Computed values

When cubic Al₃BN₄ (P-43m, #215) ((110) in-plane biaxial strain of +1%, no out-of-plane cell relaxation) is calculated with r2SCAN meta-GGA, the static dielectric constant ε0 is 10.0.
When rhombohedral Br₂Sr₂Te (R-3m, #166) (+2.25% [0001] uniaxial strain) is calculated with DFT-LDA, the theoretical lowest direct band-gap energy E_dir is 2.982 eV.
We ran r2SCAN meta-GGA on cubic GaGeMn₂ (Fm-3m, #225) and found that its lowest q = 0 optical phonon frequency ν_opt (minus sign if imaginary) is 130.5 cm-1.
In experiments on BaCN2 (orthorhombic, Pn21a or Pnma), the density is 3.11 g/cm³ (single crystal, X-ray density, X-ray diffraction). When rhombohedral BaCN₂ (R-3m, #166) is calculated with HSE06 hybrid DFT, the density is 3.607 g/cm³, the average nearest-neighbor distance ⟨dNN⟩ is 1.625 angstrom, the cell length a is 4.297 angstrom, the cell length c is 15.32 angstrom and the avg. NN distance at the Ba site (6 neighbors) is 2.812 angstrom.
We ran r2SCAN meta-GGA on orthorhombic GeHfO₈Sn₂ (Imm2, #44) and found that its cell length a is 6.633 angstrom, its lattice constant b is 6.664 angstrom, its cell length c is 6.256 angstrom, its density is 7.406 g/cm³ and its average nearest-neighbor distance ⟨dNN⟩ is 1.964 angstrom.
When LaAuS2 (Pnnm) is calculated with r2SCAN+D3(BJ) (remark: doubtful), the reciprocal of the direction-averaged inverse hole effective mass is 0.803 m0.
We ran DFT (PBEsol) on cubic GeO₈Sr₆ (Fm-3m, #225) (remark: without LO-TO splitting) and found that its highest-frequency Γ mode without LO–TO splitting is 480 cm-1.
When monoclinic Al₂In₃N₈Sc₃ (P2/m, #10) (ε = -3% along [010], all other strain components zero) is calculated with SG4, the theoretical VBM–CBM gap is 1.77 eV.
We ran DFT (PBEsol) on trigonal H₆K₂Sn (P-3m1, #164) (remark: doubtful) and found that its static dielectric constant ε0 is 9.0.
When monoclinic Al₂InN₄Sc (C2/m, #12) is calculated with DFT-LDA, the theoretical lowest direct band-gap energy E_dir is 1.993 eV.
When BaAuO2 (C2/m) is calculated with r2SCAN meta-GGA, the mean atomic volume is 18.1 A^3/atom.
When orthorhombic As₂BaCdSr (Cmc2₁, #36) ((001) in-plane biaxial strain of -3%, no out-of-plane cell relaxation) is calculated with HSE06 hybrid DFT, the theoretical lowest direct band-gap energy E_dir is 1.295 eV, the energy difference ΔE with respect to the unstrained lattice is 20.87 meV atom⁻¹ and the average in-plane stress (σxx + σyy)/2 (tensile > 0) is -3.896 GPa.